{"formula": "bare TiN(100) against amorphous SiO₂ terminated by 4.1 OH per nm²", "case": "initial uptake of RuO4 after the inhibitor ethanol (100 Pa; a full layer wherever it stays), precursor at 10 Pa", "xc": "transition-state theory on optB88-vdW//r²SCAN+rVV10 (no better than guessing on published processes)", "remark": "r2SCAN+rVV10 missed its lab check on sticking probabilities; first steps on ideal surfaces, not a film's selectivity; one patch of a glass that a learned potential made; the limits are for a further step that takes 1 s or no time; the slab has a lower form; this approach missed its lab check on selectivity; uptake on TiN(100) is rough", "lower limit of log10 of the uptake rate on TiN(100) over that on SiO2 (150 °C)": 10.1, "lower limit of log10 of the uptake rate on TiN(100) over that on SiO2 (250 °C)": 9.0, "lower limit of log10 of the uptake rate on TiN(100) over that on SiO2 (350 °C)": 8.2, "upper limit of log10 of the uptake rate on TiN(100) over that on SiO2 (150 °C)": 22.2, "upper limit of log10 of the uptake rate on TiN(100) over that on SiO2 (250 °C)": 21.1, "upper limit of log10 of the uptake rate on TiN(100) over that on SiO2 (350 °C)": 20.3}